* La3Rh2PtSn3 in P-62m: SevenNet-0 (machine-learned potential) (remark: without LO-TO splitting) highest Γ-point phonon frequency 159 cm⁻¹